transition-state theory on rev-vdW-DF2//r²SCAN+rVV10 (no better than guessing on published processes) run on bare Cu(111) versus amorphous HfO2 with 6.7 OH per nm², initial uptake of methoxo(methyl)bis(methylcyclopentadienyl)hafnium after the inhibitor butanethiol (100 Pa; a full layer wherever it stays), precursor at 10 Pa (remark: this method missed its lab check on sticking probabilities; first steps on ideal surfaces, not a film's selectivity; one patch of a glass that a learned potential made; the limits are for a further step that takes 1 s or no time; this approach missed its lab check on selectivity; uptake on Cu(111) is rough; uptake on HfO2 is rough) finished: lower bound on log10(r_uptake on Cu(111) / r_uptake on HfO₂) at 150 °C = -24.1, lower bound on log10(r_uptake on Cu(111) / r_uptake on HfO₂) at 250 °C = -21.5, upper bound on log10 of the uptake-rate ratio, Cu(111) to HfO₂, at 150 °C = -8.5, upper bound on log10 of the uptake-rate ratio, Cu(111) to HfO₂, at 250 °C = -6.6